DFT results

Formula  Symmetry  Case  Theory  Remark  Result
BeNiAl4O8  P63mc, no. 186  -  r²SCAN+U  -  bulk modulus 221 GPa
WRe  P21/m, no. 11  -  r²SCAN  -  rigidity modulus 160 GPa; Young's modulus of elasticity 416 GPa
Gd2MgBe2Si2O10  P21/c, no. 14  -  r²SCAN  the magnetic order is undecided  net magnetic moment μ 0.00 μ_B/atom
NaY2Al3Hf2O12  I41/acd, no. 142  -  HSE06  -  computed smallest direct band-gap energy E_g,dir 6.24 eV
double perovskite tricalcium tungstate  -  (11-3)-oriented surface  r²SCAN  -  surface energy σ 1.18 J/m²
Zr2CTe2  P-3m1, no. 164  -  r²SCAN  -  enthalpy of formation -0.90 eV per atom
Sr5Ir4As4Br2F4  I4/mmm, no. 139  -  r²SCAN  -  rigidity modulus 36 GPa; Young's modulus of elasticity 89 GPa
Li2BaSrSb2  P-3m1, no. 164  (01-11)-oriented surface  r²SCAN  -  surface energy σ 0.59 J/m²
L21 Fe2TiAl  -  -  the RPA on formation and cohesion (on r²SCAN's orbitals)  -  cohesive energy in the random-phase approximation 4.46 eV per atom
Sr9Bi2Te6  P-31m, no. 162  -  HSE06  -  computed VBM–CBM gap 0.86 eV
Ca7Ag16CdTe16  P2/m, no. 10  -  HSEsol  -  net magnetic moment μ 0.00 μ_B/atom
Zr2WRu5B2  P4/mbm, no. 127  (110)-oriented surface  r²SCAN  -  surface energy σ 3.05 J/m²
Mn3Al3Ge  P4/nmm, no. 129  -  r²SCAN  the magnetic order is undecided  net magnetic moment μ 0.00 μ_B/atom
Mg4Sn11Te16  P4/mmm, no. 123  (001)-oriented surface  r²SCAN+rVV10  -  electron work function 5.05 eV
Ga2SbO5  Cmcm, no. 63  (001)-oriented surface  r²SCAN+rVV10  -  IP 6.10 eV
Zr7SnO16  P-1  (10-1) surface  r²SCAN  -  surface energy σ 1.17 J/m²